When neutral H in an interstitial position (H_i) in tetragonal Ag1 Ba2 In4 Zn3 in No. 115 (30-atom cell) is calculated with BEEF-vdW, the density of states within about 0.4 eV of the Fermi level is 0.506 states/eV per atom. We ran mBEEF on hexagonal Al1 Zn7 in No. 187 and found that its density of states within about 0.4 eV of the Fermi level is 0.205 states/eV per atom. We ran PBEsol on a neutral Hf-on-In antisite in Hf2Zn3In in Fmmm (36-atom cell) and found that its density of states within about 0.4 eV of the Fermi level is 0.529 states/eV per atom. When triclinic Ga2 La1 Sr1 in No. 2 is calculated with vdW-DF2, the density of states within about 0.4 eV of the Fermi level is 0.890 states/eV per atom.